SnCSi [Imm2, #44] | SevenNet-l3i5 (machine-learned potential) | K0: 104 GPa
MgIn2SeSTe2 [P1, #1] | PBEsol | K0: 27 GPa
ordered SrRu2GeAs0.5P0.5 [Amm2, #38] | HSE06 | K0: 87 GPa
Zr2SnPtS8 [P3m1] | rVV10 | K0: 42 GPa
PtNiSi4 [R-3m, #166] | r2SCAN | K0: 162 GPa
HfTa3CN3 [Amm2] | PBEsol | K0: 321 GPa
Ni4AgSb [C2/m, #12] | PBEsol | K0: 180 GPa
Ag4Pt2GaGe [P-6m2, #187] | SevenNet-l3i5 (machine-learned potential) | K0: 106 GPa